Task: estimate the DFT (PBEsol) result for a neutral Ga vacancy (5-fold site) in BaIrPtGa2 in P4/nmm (30-atom cell, from the pure elements).
Answer: energy of formation 2.84 eV

Q: What does DFT (PBEsol) give for the (010) surface of MoRuAl4 in Cmmm (8.5 Å film)?
A: The mean nearest-neighbour distance is 2.551 angstrom, the height difference between the highest and lowest nuclei in the film is 6.718 angstrom and the minimum atomic pair distance r_min is 2.532 angstrom.

Task: estimate the DFT (PBEsol) result for a neutral Ti vacancy (VTi) in HfTi₂Si₂ (hafnium titanium silicide) in P4/mbm, tetragonal (30 atoms per supercell).
Answer: density of states within about 0.4 eV of the Fermi energy 0.731 states/eV per atom

Task: estimate the r2SCAN meta-GGA result for a neutral He interstitial defect (Heᵢ) in GaAsS₃Se in P1, triclinic (36 atoms per supercell).
Answer: largest displacement magnitude among host-lattice atoms 0.264 angstrom

Q: What does DFT (PBEsol) give for the (110) surface of FePd2Zn in P4/mmm (7.8 Å film)?
A: The surface energy σ is 1.85 J m⁻².

Q: What does HSE06 hybrid DFT give for the (100) face of Co-Pt-Pd compound Co₃PtPd₂ in C2/m, monoclinic (d_slab = 10.9 Å)?
A: The computed electronic band gap is 0.00 eV.

Q: What does SCAN+rVV10 give for Rb₄K₂AsBi in P3m1, trigonal?
A: The mixing energy relative to K₆AsBi and Rb₆AsBi in the P6̄m2 structure is 12.19 meV atom⁻¹.

Q: What does HISS give for the (100) face of V₈N (vanadium nitride) in P4₂/mnm, tetragonal (d_slab = 8.6 Å)?
A: The work function is 4.84 eV.